Calculated properties

| compound | case | functional | remark | binding energy before reaction (negative if bound) [eV] |
|---|---|---|---|---|
| bare silicon (001) wafer surface, 2×1 reconstructed | reaction GeH3Cl(g) → GeH3* + Cl* (dissociative adsorption; the two halves go to facing atoms of two dimer rows) at whichever two nearby dimer atoms give the lowest path (bare Si and bare Si), in-plane supercell area 2.36 nm² | HSE06-D3(BJ)//r2SCAN+rVV10 | not checked against measurements | -0.86 |